orthorhombic vanadium nickel silicide VNiSi (100) surface in Pnma, 11.8 Å film by PBEsol => E_vac − E_F 4.9 eV